DFT results

A neutral Si vacancy (site 2 of 4) in SnSi4C5 (R3m) (40-atom cell) was studied in DFT (PBEsol) (remark: doubtful), where its net spin moment of the cell equals 0.231 μB and its largest spin moment on one atom equals 0.094 μB.
Within hybrid DFT (HSE06), germanium incorporated on the aluminum sublattice in a sheet of aluminum sulfide (AlS) (1 in 18) (remark: doubtful) is found to have a net spin moment of the cell of 1 μB.